First-principles data

- gold cluster (n = 2) on a bare TiN(100) substrate, best structure from the search, no reaction with the substrate: RPBE (remark: the same calculation in r2SCAN+rVV10 missed its lab check) binding energy per atom relative to isolated adatoms (positive = bound) -0.12 eV, E_(N−1) + E_1 − E_N (adsorbed clusters and isolated adatom) -0.23 eV, formation energy per metal atom (reference: bulk metal) 0.51 eV, binding energy per atom relative to free atoms (positive = bound) 1.95 eV
- 3-atom molybdenum cluster on the α-cristobalite SiO₂(101) surface functionalized with 4.9 Si-CH₃ groups/nm², best structure from the search, no reaction with the substrate: DFT-PBEsol (remark: the same calculation in r2SCAN+rVV10 missed its lab check; rests on an intact structure that is metastable against reacting with the surface) binding energy per atom relative to isolated adatoms (positive = bound) 2.62 eV, E_(N−1) + E_1 − E_N (adsorbed clusters and isolated adatom) 3.17 eV, formation energy per metal atom (reference: bulk metal) 4.38 eV, binding energy per atom relative to free atoms (positive = bound) 2.74 eV
- 6-atom Al cluster on CH₃-terminated Si(111), with one CH₃ per top-layer Si atom, best structure from the search, no reaction with the substrate: DFT-PBEsol (remark: the same calculation in r2SCAN+rVV10 missed its lab check) binding energy per atom relative to isolated adatoms (positive = bound) 2.00 eV, formation energy per metal atom (reference: bulk metal) 1.55 eV, binding energy per atom relative to free atoms (positive = bound) 2.26 eV, energy to split into supported clusters of 4 and 2 atoms 4.24 eV, energy to split into supported clusters of 3 and 3 atoms 4.32 eV